Mg$_{3}$Sr$_{4}$ (space group I4/mmm, #139)
functional: DFT-LDA
formation energy: -0.03 eV/atom

Ag$_{2}$GeHgS$_{4}$ (space group I$\bar{4}$, #82)
functional: rSCAN
remark: doubtful: it includes the strain energy of another functional's geometry
formation energy: -0.32 eV/atom